First-principles data

According to DFT (LDA), Ta3NbAs4 in C2 (remark: doubtful: it includes the strain energy of another functional's geometry) has a formation energy from the elements of -0.65 eV atom⁻¹.

According to rev-vdW-DF2, Pb3S2I2 in C2/m, No. 12 has a formation energy from the elements of -0.77 eV atom⁻¹.

At the revTPSS level, CsNa2As in R3m (remark: doubtful: it includes the strain energy of another functional's geometry) shows a formation energy from the elements of -0.38 eV atom⁻¹.

At the DFT-HSE06 level, Au2AgNiIn2 in P-4m2 shows a formation energy from the elements of 0.03 eV atom⁻¹.